ωB97M-V/SMD//B3LYP-D4 with no outer waters gives [MoO(H3SiO4)(OH)2(H2O)2] in water (distorted octahedral, doublet, ligand bound by 1 O, protonated at O ×3; ligand, in any protonation state: silicate) a spin population on Mo of 0.96.